DFT results

According to r²SCAN, Pd6Si2Ge [P-6] (remark: doubtful: it includes the strain energy of another functional's geometry) has an energy of mixing from Pd2Ge and Pd2Si in the P-62m structure of -15.25 meV/atom.